Calculated properties

HSE06+BSE predicts that Sr2BaAsPO8 (space group R3m) has an E$_b$^exc of the direct-exciton ground state of 1.324 eV, an energy of the first bright exciton of 5.763 eV, a photon energy at which the absorption coefficient reaches 10 μm⁻¹ of 5.640 eV, an optical reflectivity at a wavelength of 589 nm of 8.285 % and an optical constant n at 589 nm of 1.808. HSE06+D3 predicts that Ag$_4$SF$_2$ (space group I4/mmm, tetragonal) has a computed direct band gap of 3.519 eV. GGA-PBEsol predicts that ZrIr$_7$ (space group Fm-3m, cubic) (+1% uniaxial deformation along [110]) has a cell volume per atom of 15 Å3/atom. vdW-DF-C09 gives LaSc2Si4 (space group Immm) (-1.5% biaxial strain in the (001) plane) an electronic DOS in a window of about ±0.2 eV centered on the Fermi energy of 0.436 states/eV per atom. rVV10 gives TiBrI$_2$ (space group Ama2, orthorhombic) (uniaxially strained by +3% along [010], zero transverse strain) (remark: doubtful: the k-mesh, or the interpolation on it, may be too coarse) an electronic DOS in a window of about ±0.2 eV centered on the Fermi energy of 0.982 states/eV per atom, a spin polarization near E$_F$ of 53.37 % and a largest local spin magnetic moment μ$_{spin}$ of 0.151 μB. BEEF-vdW gives CoPt6In (space group P4/mmm) (remark: not the ground state) an E$_{form}$ of -0.2 eV atom⁻¹. r²SCAN gives Hf$_3$Bi$_2$Sb (space group Cmcm, orthorhombic) an electronic DOS in a window of about ±0.4 eV centered on the Fermi energy of 0.477 states/eV per atom. r²SCAN gives Nb$_5$W$_2$ (space group I4/mmm, tetragonal) a lattice parameter a of 3.242 Å, a length of lattice vector c of 23.03 Å, a crystallographic density D$_x$ of 11.42 g cm⁻³ and an average distance from each atom to its closest neighbor of 2.809 Å. GGA-PBEsol gives Hf$_2$TiNi$_4$Ge$_4$ (space group Immm, orthorhombic) a wavenumber of the lowest-lying optical phonon at the Brillouin zone centre (negative if imaginary) of 82.68 cm-1. GGA-PBEsol predicts that RhSbS (space group Pmn21) (on the lattice of RhAsS) has a bulk modulus B of 244 GPa. SCAN predicts that Hg2Cd2S3Se (space group Pmm2) has a cell volume per atom of 26 Å3/atom. r2SCAN+SOC gives Cu3In (space group Fm-3m) an E$_{form}$ of 0.0 eV atom⁻¹. r²SCAN predicts that CuAg$_6$Sn$_2$ (space group P-62m, hexagonal) has an E$_{form}$ of 0.1 eV atom⁻¹. PET-OMat-S (machine-learned potential) predicts that Be$_4$FePb (space group F-43m, cubic) has a bulk modulus B of 136 GPa. CHGNet 0.3.0 (machine-learned potential) predicts that SnSi$_2$O$_6$ (space group C222, orthorhombic) has a cell volume per atom of 17 Å3/atom. r²SCAN gives CsNa$_2$SbSe$_4$ (space group I-42m, tetragonal) an effective mass of electrons of 0.81 m_0.